{"formula": "SbXeBr3", "sg": "I213", "xc": "r2SCAN+rVV10", "magnetic moment [μB/atom]": 0.00}
{"formula": "Al2 Ca1 Si2", "sg": "P3̄m1", "xc": "PBE", "magnetic moment [μB/atom]": 0.00}
{"formula": "chalcopyrite CuInSe₂", "xc": "r2SCAN+rVV10", "magnetic moment [μB/atom]": 0.00}
{"formula": "Fr1 La1 S2", "sg": "R3̄m", "xc": "r2SCAN+rVV10", "magnetic moment [μB/atom]": 0.00}